{"compound": "amorphous InGaZnO_x (In/Ga/Zn molar ratio 2/1/1)", "system": "O atom (bonded to 4 In; 2.73 Å from the defect) at an O vacancy holding two H (charge 0; as two H on metals; the missing O was bonded to 3 In; nearest metals In at 1.9 Å, In at 2.1 Å, In at 2.3 Å, In at 3.1 Å and Ga at 3.4 Å)", "method": "LAK on r²SCAN geometries", "remark": "such values missed their lab check; a learned potential made the glass; the sign means little, as η is near 1", "quadrupole coupling C_Q of ¹⁷O [MHz]": 2.84}
{"compound": "(100) face of bare copper", "system": "ordered monolayer of the thiol C11H22S (R-SH → RS* + ½ H2, R = undec-10-enyl), 4.51 molecules per nm², 2 per cell", "method": "BEEF-vdW on rev-vdW-DF2 geometries", "remark": "this kind of calculation missed its lab check; without the metal adatoms that real thiolates bind; such changes were mostly too negative", "change in work function on coating [eV]": -1.39}
{"compound": "tetragonal PTO", "space_group": "P4mm", "system": "Re on the Ti site", "method": "DD-RSH-CAM", "distance from the Re atom to its nearest neighbour, O (charge +3) [Å]": 1.70, "displacement of the Re atom from the lattice site (charge +3) [Å]": 0.25, "distance from the Re atom to its nearest neighbour, O (charge +2) [Å]": 1.68, "displacement of the Re atom from the lattice site (charge +2) [Å]": 0.23, "distance from the Re atom to its nearest neighbour, O (charge +1) [Å]": 1.77, "displacement of the Re atom from the lattice site (charge +1) [Å]": 0.26}
{"compound": "Si₄O₅N₂/Si(001) stack", "system": "N atom (bonded to 3 Si at 1.72 to 1.76 Å; 3.4 Å from the defect's centre; 3.9 Å into the amorphous Si4O5N2 from the interface) at an N dangling bond (backed by two Si) with added F (charge 0; 3.7 Å into the amorphous Si4O5N2 from the interface) in a stack", "method": "PBEsol ΔSCF on HSE06 geometries", "remark": "atoms' shifts narrowly missed their lab check; one small model of the interface", "core-level N 1s binding-energy shift (relative to the mean line inside the amorphous Si4O5N2 without the defect) [eV]": 0.12, "initial-state part of the N 1s shift (relative to the mean line inside the amorphous Si4O5N2 without the defect) [eV]": 0.34, "final-state (screening) part of the N 1s shift (relative to the mean line inside the amorphous Si4O5N2 without the defect) [eV]": -0.22}